DFT results

compound & case & functional & shortest bond length Zr-O [Å] & longest bond length Zr-O [Å] & bond length Zr-O (to the adsorbate) [Å] \\
\hline
ZrO$_2$($\bar{1}$11) (monoclinic, clean surface) & surface Zr atom (bonded to 7 O, and to O of the adsorbate; 1.5 Å below the adsorbate-free surface's top heavy atom) beside intact adsorbed O3, areal coverage of 0.75 per square nanometer & r²SCAN+rVV10 & 2.07 & 2.33 & 2.46 \\